Calculations on aniline adsorbed on amorphous Si3N4 with 4.3 NH2 and 4.3 NH per nm² (coverage 0.86 × 10¹⁴ cm⁻², molecular state) with RPA+rSE@PBEsol//r2SCAN+rVV10 (remark: not checked against measurements; one small patch, and a learned potential made the glass; the surface is metastable, as it has a lower form) yield an adsorption energy (negative if bound) of -0.84 eV.
Calculations on HBr on F-terminated monoclinic ZrO$_2$($\bar{1}$11), 18.0 F per nm² (coverage 0.75 × 10¹⁴ cm⁻², molecular state) with rev-vdW-DF2//r2SCAN+rVV10 (remark: not checked against measurements; the surface is metastable, as it has a lower form) yield an adsorption energy (negative if bound) of -0.27 eV.
With RPBE-D3//r2SCAN+rVV10, we obtain for SiH3(NMe2) adsorbed on a free sheet of graphene (coverage 0.77 × 10¹⁴ cm⁻², molecular state) (remark: not checked against measurements) an adsorption energy (negative if bound) of -0.42 eV.
With rev-vdW-DF2, we obtain for chd adsorbed on Ru(10-11) (chd: 1,3-cyclohexadiene) (remark: this method missed its lab check; some starts fell apart, so it may be short-lived) an adsorption energy (negative if bound) of -2.73 eV and a formation energy (against CH4(g) and H2(g)) of 3.82 eV.
With HSE06-D3//r2SCAN+rVV10, we obtain for AlMe2Cl adsorbed on bare InAs(110) (coverage 0.64 per nm², intact) (remark: the same calculation in r2SCAN+rVV10 missed its lab check; counts from the monomer, though the vapour can be largely dimers) an adsorption energy (negative if bound) of -1.83 eV.
Calculations on HfCl$_4$ on a Si(100)-(2×1) slab whose dimer atoms each carry one F (coverage 0.85 × 10¹⁴ cm⁻², molecular state) with CCSD(T)-corrected RPA+rSE//r2SCAN+rVV10 (remark: not checked against measurements; at best metastable, as a reacted form is lower in r2SCAN+rVV10) yield an adsorption energy (negative if bound) of -0.64 eV.
With RPBE-D3//r2SCAN+rVV10, we obtain for hexafluoroacetylacetone (enol) adsorbed on α-cristobalite SiO2(101) with 4.9 single silanols per nm² (coverage 0.61 × 10¹⁴ cm⁻², molecular state) (remark: the same calculation in r2SCAN+rVV10 missed its lab check) an adsorption energy (negative if bound) of -0.47 eV.
Calculations on Si$_2$H$_6$ on W(110) bearing a (2×1) half layer of O at threefold sites (coverage 0.88 × 10¹⁴ cm⁻², molecular state) with rev-vdW-DF2 (remark: not checked against measurements; at best metastable, as a reacted form is lower in r2SCAN+rVV10) yield an adsorption energy (negative if bound) of -0.52 eV.
With r2SCAN+rVV10, we obtain for Hf(NEtMe)4 adsorbed on bare CoSi2(111), ending in a Si-Co-Si trilayer (coverage 0.91 × 10¹⁴ cm⁻², molecular state) (remark: not checked against measurements) an adsorption energy (negative if bound) of -3.65 eV.
With RPBE//rev-vdW-DF2, we obtain for MoCl$_5$/Mo$_5$Si$_3$(110) (Si-terminated) (remark: the same calculation in rev-vdW-DF2 missed its lab check) an adsorption energy (negative if bound) of -1.95 eV and a formation energy (against Mo(s), HCl(g) and H2(g)) of -2.44 eV.
With optB88-vdW//rev-vdW-DF2, we obtain for MoO2Br2 adsorbed on Mo(110) precovered with 6.2 O per nm² (1.12 nm² cell) (remark: the same calculation in rev-vdW-DF2 missed its lab check on clean surfaces; the layer rearranges into a higher form than its reference, and a lower one may exist; it may split as it lands) an adsorption energy (negative if bound) of -4.07 eV and a change in adsorption energy from the clean surface (positive if weaker) of 1.30 eV.
Calculations on H2S adsorbed on fluorinated bixbyite In2O3(111), with 10.1 F per nm² (coverage 0.56 per nm², intact) with RPBE-D3//r2SCAN+rVV10 (remark: not checked against measurements; one of several forms of this termination; a bond of the surface opens) yield an adsorption energy (negative if bound) of -0.93 eV.